Formula & Space group & Method & Result \\
\hline
ordered MgSe0.5S0.5 & I-42d & DFT (r2SCAN) & field gradient Vzz (S) 0.49 ×10²¹ V/m²; field gradient's asymmetry (S) 0.00; quadrupole coupling size (S) 0.819 MHz; highest NQR line (S) 0.409 MHz \\
Ga6 Rh1 Sr1 & P4/mmm & DFT (r2SCAN) & field gradient Vzz (Sr) 3.37 ×10²¹ V/m²; field gradient's asymmetry (Sr) 0.00; quadrupole coupling size (Sr) 24.8 MHz; highest NQR line (Sr) 4.14 MHz \\
Nb2MoPd & P4/mmm & DFT (r2SCAN) & field gradient Vzz (Nb) 2.97 ×10²¹ V/m²; field gradient's asymmetry (Nb) 0.00; quadrupole coupling size (Nb) 23.0 MHz; highest NQR line (Nb) 3.84 MHz; field gradient Vzz (Mo) 4.48 ×10²¹ V/m²; field gradient's asymmetry (Mo) 0.00 \\
In1 Rh2 Y5 & I4/mcm & DFT (r2SCAN) & field gradient Vzz (Rh) -5.27 ×10²¹ V/m²; field gradient's asymmetry (Rh) 0.05; field gradient Vzz (In) -1.81 ×10²¹ V/m²; field gradient's asymmetry (In) 0.00; quadrupole coupling size (In) 33.7 MHz; highest NQR line (In) 5.62 MHz \\
Pd6 Sb1 Zn5 & Cmmm & DFT (r2SCAN) & field gradient Vzz (Sb) -3.71 ×10²¹ V/m²; field gradient's asymmetry (Sb) 0.77; quadrupole coupling size (Sb) 48.7 MHz; highest NQR line (Sb) 13.4 MHz \\
Ac2 Cu1 O6 Ru1 & I4/m & r2SCAN+U & field gradient Vzz (Cu) -17.1 ×10²¹ V/m²; field gradient's asymmetry (Cu) 0.00; quadrupole coupling size (Cu) 91.0 MHz; highest NQR line (Cu) 45.5 MHz; field gradient Vzz (Ac) -34.8 ×10²¹ V/m²; field gradient's asymmetry (Ac) 0.00 \\
N2 O1 Ti1 Zn2 & Cmc21 & DFT (r2SCAN) & field gradient Vzz (N) -2.33 ×10²¹ V/m²; field gradient's asymmetry (N) 0.26; quadrupole coupling size (N) 1.15 MHz; highest NQR line (N) 0.939 MHz \\
Ba2 Ni1 Si3 & Fmmm & DFT (r2SCAN) & field gradient Vzz (Ni) 4.76 ×10²¹ V/m²; field gradient's asymmetry (Ni) 0.12; quadrupole coupling size (Ni) 18.7 MHz; highest NQR line (Ni) 9.35 MHz \\